Computed values

r2SCAN run on YScO2 [R-3m] finished: ΔE_f = -3.2 eV/atom
r2SCAN run on hexagonal TmPtAs [P6_3/mmc] finished: interband contribution to ε_2 at 3 eV = 13, interband contribution to ε_2 at 5 eV = 8.8
r2SCAN run on orthorhombic Bi2CuMnS5 [Cmc2_1] finished: Bi 6s contribution to N(E_F) in states per eV per Bi atom = 0.006, Bi 6p contribution to N(E_F) in states per eV per Bi atom = 0.047, Cu 3d contribution to N(E_F) in states per eV per Cu atom = 0.37, Mn 3d contribution to N(E_F) in states per eV per Mn atom = 0.38, S 3p contribution to N(E_F) in states per eV per S atom = 0.26
r2SCAN run on La2MgCo9 [R3m] finished: slope of ln(magnetic moment) vs. ln(volume) = 0.75, bulk modulus of elasticity = 106 GPa
r2SCAN run on tetragonal MnIr3 [I4/mmm] finished: DOS at E_F with SOC = 0.79 per eV per atom, E_coh with spin-orbit coupling = 5.85 eV/atom
r2SCAN+rVV10 run on triclinic USe2O7 [P-1] finished: effective density of states for holes at T = 300 K = 8.2e+19 per cm³, E(VB) − E(VB−1) = 0.06 eV
r2SCAN run on rhombohedral VFeCo2 [R-3m] finished: m(Fe) = 2.49 μB, m(Co) = 1.28 μB
r2SCAN+rVV10 run on NH4ZrF5·H2O [P21/c] finished: ΔE_f = -2.1 eV/atom; vs expt.: NH4ZrF5(H2O) (phase not stated): formation enthalpy = -652 kcal/mol, or -2.02 eV/atom
r2SCAN run on hexagonal LiPrGe [P-62m] finished: ΔE_f = -0.8 eV/atom
r2SCAN run on Ca2Ru2C3 [P21/c] finished: Bader volume averaged over Ca sites = 13.0 Å^3, Bader volume averaged over Ru sites = 16.7 Å^3, Bader volume averaged over C sites = 13.5 Å^3
r2SCAN run on AgMgGe2O6 [C2/c] finished: 4d orbital population per Ag atom (occupied states) = 9.4, occupied Ag 4d band center relative to the valence band maximum = -2.93 eV, 4s orbital population per Ge atom (occupied states) = 0.5, occupied Ge 4s band center relative to the valence band maximum = -8.17 eV, 4p orbital population per Ge atom (occupied states) = 1.0, occupied Ge 4p band center relative to the valence band maximum = -5.01 eV
r2SCAN+rVV10 run on monoclinic RbNaZrS3 [C2/c] finished: E_hull = 34 meV/atom, E_coh = 4.56 eV/atom, mass density = 3.05 g/cc
r2SCAN run on rhombohedral Cu3Ni3Te8 [R-3m] finished: closest Cu–Te contact distance = 2.53 Å, closest Ni–Te contact distance = 2.59 Å
r2SCAN run on tetragonal ThNiSi [I4_1md] finished: Bader volume averaged over Th sites = 22.2 Å^3, Bader volume averaged over Ni sites = 16.7 Å^3, Bader volume averaged over Si sites = 19.3 Å^3
r2SCAN run on orthorhombic Ag3Zn2 [Immm] finished: interband ε_2 averaged over 800–2500 nm = 19
HSE06 run on triclinic Ni2FeV3(PO4)6 [P1] finished: calculated smallest direct gap = 1.73 eV
r2SCAN run on orthorhombic Ti3Nb2Ir [Cmmm] finished: Re(ε) at 633 nm = 1.5, imaginary relative permittivity (2nk) at 633 nm = 28
r2SCAN run on monoclinic rubidium orthosilicate (Rb4SiO4) [C2/c] finished: closest Si–O contact distance = 1.66 Å, closest Rb–O contact distance = 2.71 Å
r2SCAN run on orthorhombic Ba2Au3In [Fmmm] finished: Bader volume averaged over Ba sites = 27.6 Å^3, Bader volume averaged over Au sites = 31.7 Å^3, Bader volume averaged over In sites = 28.6 Å^3
r2SCAN+U run on Fe3B7O13F [R3c] finished: m*_DOS (electrons) = 22 mₑ, CB effective density of states at 300 K = 2.7e+21 per cm³, energy offset of the next same-spin conduction band = 0.03 eV, hole DOS mass m_dh = 24 mₑ, effective density of states for holes at T = 300 K = 2.9e+21 per cm³, valence-band separation E_v1 − E_v2 within the VBM spin channel = 0.00 eV
r2SCAN run on tetragonal Sr2Pd4SnAs3 [P-4m2] finished: Sr 4d contribution to N(E_F) in states per eV per Sr atom = 0.40, Pd 4d contribution to N(E_F) in states per eV per Pd atom = 0.43, Sn 5s contribution to N(E_F) in states per eV per Sn atom = 0.14, Sn 5p contribution to N(E_F) in states per eV per Sn atom = 0.45, As 4s contribution to N(E_F) in states per eV per As atom = 0.063, As 4p contribution to N(E_F) in states per eV per As atom = 0.65
r2SCAN run on tetragonal Ba2SrSn2 [P4/mbm] finished: ΔE_f = -0.7 eV/atom
r2SCAN run on rhombohedral SrNiCuGe [R3m] finished: bulk elastic modulus = 73 GPa
r2SCAN run on tetragonal La2Pd4Ge3Si [P-4m2] finished: bare intraband plasma frequency ħω_p = 4.59 eV, unscreened plasma energy (minimum over polarisation directions) = 3.15 eV, lowest plasmon frequency = 12.81 eV, localised surface plasmon Q factor (−ε_1/ε_2) for 633 nm light = 0.32, solar absorptance at zero transmittance = 41 %, luminous transmittance T_lum for a 10 nm thin film = 36 %